Simulation summary

Measurements on CrB (Cmcm) find a band gap of 0 eV (orthorhombic, Bf type, metallic, no gap). With rev-vdW-DF2, we obtain for CrB (Cmcm) a calculated energy band gap of 0.0 eV.
With evGW0@r²SCAN, we obtain for InScN2 (I-42d) (on the lattice of InGaN2) a calculated energy band gap of 3.2 eV.